Simulation summary

Br6Cu2GeK2 [C2/m]; r²SCAN+rVV10; Cu–Br nearest-neighbor distance: 2.36 Å; Ge–Br nearest-neighbor distance: 2.78 Å; K–Br nearest-neighbor distance: 3.23 Å